Simulation summary

C32H20Co2N2O8 [C2/m] by hybrid DFT (HSE06) -> theoretical band gap 2.8 eV